Task: estimate the r2SCAN+U result for triclinic ordered NiTa0.25Nb0.75SbO6 [P1].
Answer: volume 11.2 Å³/atom

Task: estimate the r²SCAN result for tetragonal Sc4TaN5 [I4/m].
Answer: volume 11.0 Å³/atom

Q: What does r²SCAN give for hexagonal BaMgMo3O8 [P6_3mc]?
A: The volume is 14.8 Å³/atom.

Q: What does HSE give for Tl2Pb4Mg3Ge4S16 [I-42d]?
A: The volume is 24.7 Å³/atom.

Task: estimate the r²SCAN result for orthorhombic Ba2Nb5V3O11N [Amm2].
Answer: volume 12.3 Å³/atom

Q: What does r²SCAN give for hexagonal Nb2InN [P6_3/mmc]?
A: The volume is 15.6 Å³/atom.

Task: estimate the HSE result for tetragonal ordered RhHg0.5Zn0.5In2 [P4_2/m].
Answer: volume 21.4 Å³/atom

Q: What does r²SCAN give for triclinic TlGa3Al4I16 [P1]?
A: The volume is 44.0 Å³/atom.